* tetragonal Cr₂LaSi₂ [I4/mmm, No. 139], -1.6% [110] uniaxial strain: PBEsol calculated bandgap energy 0.00 eV